DFT results

formula; symmetry; case; functional; result
SrAl2Ga2S7; P-1; -; SevenNet-l3i5 (machine-learned potential); volume 25.0 Å³ per atom
ordered ScTe0.5S0.5; R-3m; -; DFT (r2SCAN); "density 4.868 g/cm³; mean distance to the nearest neighbour 2.685 Å; lattice constant a 3.880 Å; lattice constant c 19.59 Å; mean distance from the Sc site to its 3 nearest neighbours 2.585 Å"
V5RuGa2; P-4m2; -; PET-OMAD-S (machine-learned potential); volume 13.1 Å³ per atom
Ni2SnO4; Fd-3m; on the lattice of Ni2GeO4; SevenNet-l3i5 (machine-learned potential); lowest optical phonon at the zone centre (negative if imaginary) 117.4 cm⁻¹
Ge5Si3; R3m; -1.2% uniaxial strain along [11-20]; Tersoff (force field); "energy relative to the unstrained cell 1.417 meV/atom; uniaxial stress, positive in tension -1.739 GPa"
Al3NPAs; P3m1; +0.5% biaxial strain in the (11-20) plane; HSE12; volume 17.5 Å³ per atom
MoNi; Pmma; +4.5% shear strain between [001] and [100]; hybrid DFT (HSE06); lowest optical phonon at the zone centre (negative if imaginary) 48.31 cm⁻¹
Fe8In; I4/mmm; -; DFT-PBEsol; theoretical band gap 0.00 eV